When a C-on-N substitution (C_{N}) in In2NP (space group R3m) (1 in 7) is calculated with r²SCAN, the density of states within about 0.4 eV of the Fermi level is 0.130 states/eV per atom.
We ran revTPSS on neutral H at an interstitial site (H_{i}) in RuB2 (space group Pmmn) (24-atom cell) and found that its density of states within about 0.4 eV of the Fermi level is 0.283 states/eV per atom.